Crystal & Symmetry & Method & Volume [Å³/atom] \\
\hline
S$_4$ScSiTl & P2$_1$, no. 4 & r²SCAN & 23.4 \\